compound & system & method & final length of the Si-O bond formed in the reaction [Å] & final length of the H-O bond formed in the reaction [Å] \\
\hline
OH-terminated α-cristobalite SiO₂(101) with 4.9 OH nm⁻² as single silanols & reaction O-H* + SiF4 → O-SiF3* + HF (first ligand exchange), 1.63 nm² cell & r²SCAN+rVV10 & 1.58 & 0.96 \\